Calculated properties

Within r²SCAN, CrNi₂ (space group Cmcm) is found to have a minimum optical phonon frequency ω_min at the Γ point (imaginary modes negative) of 163.3 cm-1.

Nb₃CN₂ (space group Amm2) was studied in r²SCAN (remark: without LO-TO splitting), where its highest Γ-point phonon frequency equals 715 cm-1.

Within LDA, SnGe₆Si (space group I4̄) is found to have a minimum optical phonon frequency ω_min at the Γ point (imaginary modes negative) of 74.39 cm-1.

Within RS-DDH, orthorhombic Sb2Se3 (space group Pnma) (-2% biaxial strain in the (100) plane) is found to have a calculated Eg^dir of 1.273 eV. When unstrained Sb2Se3 (Pnma) is measured, the smallest direct gap is 1.22 eV.